Simulation summary

- triclinic CaCuW2O8 [No. 2]: r²SCAN+U mean Bader basin volume V_Bader of Ca 12.1 Å³, mean Bader basin volume V_Bader of Cu 10.9 Å³, mean Bader basin volume V_Bader of W 9.0 Å³, mean Bader basin volume V_Bader of O 13.8 Å³
- LaCo2Zn9 [I41/amd]: r2SCAN meta-GGA mean Bader basin volume V_Bader of La 22.1 Å³, mean Bader basin volume V_Bader of Co 14.0 Å³, mean Bader basin volume V_Bader of Zn 14.7 Å³
- triclinic C32H26F10N2O4 [No. 2]: r²SCAN+rVV10 mean Bader basin volume V_Bader of C 8.7 Å³, mean Bader basin volume V_Bader of H 6.1 Å³, mean Bader basin volume V_Bader of O 17.3 Å³, mean Bader basin volume V_Bader of N 12.9 Å³, mean Bader basin volume V_Bader of F 15.9 Å³
- orthorhombic Ta3WIr4 [No. 47]: r2SCAN meta-GGA mean Bader basin volume V_Bader of Ta 12.5 Å³, mean Bader basin volume V_Bader of W 13.9 Å³, mean Bader basin volume V_Bader of Ir 18.3 Å³
- tetragonal CeOSe [No. 129]: r2SCAN meta-GGA mean Bader basin volume V_Bader of Ce 16.6 Å³, mean Bader basin volume V_Bader of O 11.3 Å³, mean Bader basin volume V_Bader of Se 26.5 Å³
- monoclinic Y2NiGa3 [No. 8]: r2SCAN meta-GGA mean Bader basin volume V_Bader of Y 15.9 Å³, mean Bader basin volume V_Bader of Ni 18.8 Å³, mean Bader basin volume V_Bader of Ga 21.2 Å³
- YIr4B4 [P42/n]: r2SCAN meta-GGA mean Bader basin volume V_Bader of Y 14.6 Å³, mean Bader basin volume V_Bader of Ir 17.8 Å³, mean Bader basin volume V_Bader of B 7.2 Å³
- vaterite-type GdBO3 [No. 15]: r2SCAN meta-GGA mean Bader basin volume V_Bader of Gd 14.1 Å³, mean Bader basin volume V_Bader of B 1.2 Å³, mean Bader basin volume V_Bader of O 13.8 Å³
- La2Pt4GaAl [P-3m1]: r2SCAN meta-GGA mean Bader basin volume V_Bader of La 21.2 Å³, mean Bader basin volume V_Bader of Pt 25.3 Å³, mean Bader basin volume V_Bader of Ga 14.7 Å³, mean Bader basin volume V_Bader of Al 8.1 Å³
- tetragonal LaRhCuSn2 [No. 129]: r2SCAN meta-GGA mean Bader basin volume V_Bader of La 23.1 Å³, mean Bader basin volume V_Bader of Rh 23.0 Å³, mean Bader basin volume V_Bader of Cu 17.2 Å³, mean Bader basin volume V_Bader of Sn 22.8 Å³
- tetragonal Ta5Pd2 [No. 139]: r2SCAN meta-GGA mean Bader basin volume V_Bader of Ta 16.9 Å³, mean Bader basin volume V_Bader of Pd 17.6 Å³
- rhombohedral Bi2Se3 [No. 167]: r²SCAN+rVV10 mean Bader basin volume V_Bader of Bi 24.5 Å³, mean Bader basin volume V_Bader of Se 35.1 Å³
- monoclinic Ba2Ag2Se3 [No. 12]: r²SCAN+rVV10 mean Bader basin volume V_Bader of Ag 21.6 Å³, mean Bader basin volume V_Bader of Ba 27.0 Å³, mean Bader basin volume V_Bader of Se 33.0 Å³
- tetragonal GaZrS [No. 129]: r2SCAN meta-GGA mean Bader basin volume V_Bader of Ga 18.7 Å³, mean Bader basin volume V_Bader of Zr 13.8 Å³, mean Bader basin volume V_Bader of S 21.3 Å³
- rhombohedral AgCuF6 [No. 148]: r2SCAN meta-GGA mean Bader basin volume V_Bader of Ag 12.2 Å³, mean Bader basin volume V_Bader of Cu 6.9 Å³, mean Bader basin volume V_Bader of F 13.4 Å³
- monoclinic Bi2ZnTiO6 [No. 8]: r²SCAN+rVV10 mean Bader basin volume V_Bader of Bi 19.6 Å³, mean Bader basin volume V_Bader of Zn 9.5 Å³, mean Bader basin volume V_Bader of Ti 7.3 Å³, mean Bader basin volume V_Bader of O 13.2 Å³